Computed values

the dissociation step *AlH(CH3)Cl → *AlHCl + *CH3 on the (111) facet of Al3Sc terminated by both Al and Sc was studied in rev-vdW-DF2, where its Al-C bond length in the transition state (breaking bond) equals 2.40 Å, its imaginary frequency of the transition state (magnitude, rigid slab) equals 205 cm-1, its net Bader charge of the adsorbate at the transition state equals -1.06 e and its ZPE(TS) − ZPE(reactant state) equals -0.03 eV.

the reaction Al(CH2CHCH2)(C2H5)2* → Al(CH2CHCH2)(C2H5)* + C2H5* on Al/Ir-terminated IrAl(110) was studied in rev-vdW-DF2, where its Al-C bond length in the transition state (breaking bond) equals 2.80 Å, its imaginary frequency of the transition state (magnitude, rigid slab) equals 16 cm-1, its net Bader charge of the adsorbate at the transition state equals 0.25 e and its ZPE(TS) − ZPE(reactant state) equals 0.00 eV.

Within rev-vdW-DF2, the reaction AlH(CH3)Cl* → AlHCl* + CH3* on Al-terminated γ-TiAl(110) is found to have an Al-C bond length in the transition state (breaking bond) of 2.49 Å, an imaginary frequency of the transition state (magnitude, rigid slab) of 38 cm-1, a net Bader charge of the adsorbate at the transition state of -1.21 e and a ZPE(TS) − ZPE(reactant state) of -0.03 eV.

Within rev-vdW-DF2, the reaction Al(CH3)2* → Al(CH3)* + CH3* on Al/Ni-terminated NiAl(110) precovered with 6.4 CH per nm² (0.94 nm² cell) (remark: the layer has a lower arrangement that the search missed) is found to have an Al-C bond length in the transition state (breaking bond) of 2.72 Å, an imaginary frequency of the transition state (magnitude, rigid slab) of 68 cm-1, a net Bader charge of the adsorbate at the transition state of 0.50 e and a ZPE(TS) − ZPE(reactant state) of 0.00 eV.

Within rev-vdW-DF2, the reaction Al(CH3CH(CH2)CH3)(EtCp)* → Al(EtCp)* + CH3CH(CH2)CH3* on Al/Co-terminated CoAl(110) is found to have an Al-C bond length in the transition state (breaking bond) of 2.44 Å, an imaginary frequency of the transition state (magnitude, rigid slab) of 91 cm-1, a net Bader charge of the adsorbate at the transition state of -0.21 e and a ZPE(TS) − ZPE(reactant state) of -0.06 eV.

the reaction Al(acac)(CH3)* → Al(acac)* + CH3* on Cu(111) (acac: acetylacetonate) was studied in rev-vdW-DF2, where its Al-C bond length in the transition state (breaking bond) equals 2.98 Å, its imaginary frequency of the transition state (magnitude, rigid slab) equals 77 cm-1, its net Bader charge of the adsorbate at the transition state equals 0.59 e and its ZPE(TS) − ZPE(reactant state) equals -0.02 eV.

Within rev-vdW-DF2, scission of surface-bound Al(C2H5)I into surface-bound AlI and C2H5 on the Al termination of θ-CuAl2(001) is found to have an Al-C bond length in the transition state (breaking bond) of 2.81 Å, an imaginary frequency of the transition state (magnitude, rigid slab) of 74 cm-1 and a ZPE(TS) − ZPE(reactant state) of -0.03 eV.

Al(C2H5)Cl2* → AlCl2* + C2H5* on Al-terminated Al3Ti(110) was studied in rev-vdW-DF2, where its Al-C bond length in the transition state (breaking bond) equals 2.10 Å, its imaginary frequency of the transition state (magnitude, rigid slab) equals 58 cm-1, its net Bader charge of the adsorbate at the transition state equals -1.14 e and its ZPE(TS) − ZPE(reactant state) equals -0.02 eV.

Within rev-vdW-DF2, *Al(CH3)3 → *Al(CH3)2 + *CH3 on Mo(110) (CH3 precoverage 7.1 nm⁻²) (in-plane cell area 1.12 nm²) (remark: the layer rearranges into a higher form than its reference, and a lower one may exist; getting through the layer probably has a higher barrier) is found to have an Al-C bond length in the transition state (breaking bond) of 3.18 Å, an imaginary frequency of the transition state (magnitude, rigid slab) of 238 cm-1, a net Bader charge of the adsorbate at the transition state of -0.32 e and a ZPE(TS) − ZPE(reactant state) of 0.03 eV.

the dissociation of Al(CH3CH(CH2)CH3)F2* into AlF2* and CH3CH(CH2)CH3* on Al-terminated Al3Ta(110) was studied in rev-vdW-DF2 (remark: an earlier saddle may be higher), where its Al-C bond length in the transition state (breaking bond) equals 2.95 Å, its imaginary frequency of the transition state (magnitude, rigid slab) equals 43 cm-1, its net Bader charge of the adsorbate at the transition state equals -1.18 e and its ZPE(TS) − ZPE(reactant state) equals -0.01 eV.

decomposition of adsorbed Al(CH3)3Cl to adsorbed Al(CH3)2Cl and adsorbed CH3 on the Rh(111) surface was studied in rev-vdW-DF2 (remark: an earlier saddle may be higher), where its Al-C bond length in the transition state (breaking bond) equals 2.89 Å, its imaginary frequency of the transition state (magnitude, rigid slab) equals 35 cm-1, its net Bader charge of the adsorbate at the transition state equals -0.14 e and its ZPE(TS) − ZPE(reactant state) equals -0.03 eV.

Within rev-vdW-DF2, Al(CH3)3F* → Al(CH3)2F* + CH3* on Al-terminated RuAl(100) (remark: the saddle has no imaginary mode on a rigid slab) is found to have an Al-C bond length in the transition state (breaking bond) of 2.57 Å, a net Bader charge of the adsorbate at the transition state of -1.15 e and a ZPE(TS) − ZPE(reactant state) of 0.01 eV.

the reaction Al(CH3)* + H* → Al* + CH4* on Ru(10-11) was studied in rev-vdW-DF2 (remark: a lower path, on which other bonds change too, may exist), where its Al-C bond length in the transition state (breaking bond) equals 2.16 Å, its length of the forming C-H bond in the transition state equals 1.48 Å, its imaginary frequency of the transition state (magnitude, rigid slab) equals 1364 cm-1, its net Bader charge of the adsorbate at the transition state equals 1.24 e and its ZPE(TS) − ZPE(reactant state) equals -0.04 eV.

the reaction AlH(Cp)* → AlH* + (Cp)* on Al/Rh-terminated RhAl(110) was studied in rev-vdW-DF2, where its Al-C bond length in the transition state (breaking bond) equals 2.76 Å, its imaginary frequency of the transition state (magnitude, rigid slab) equals 131 cm-1, its net Bader charge of the adsorbate at the transition state equals 0.51 e and its ZPE(TS) − ZPE(reactant state) equals -0.02 eV.

Within rev-vdW-DF2, the reaction Al(Me-amd)(CH3)* → Al(Me-amd)* + CH3* on Ni(111) (Me-amd: N,N'-dimethylacetamidinate) is found to have an Al-C bond length in the transition state (breaking bond) of 2.49 Å, an imaginary frequency of the transition state (magnitude, rigid slab) of 89 cm-1, a net Bader charge of the adsorbate at the transition state of 0.89 e and a ZPE(TS) − ZPE(reactant state) of -0.02 eV.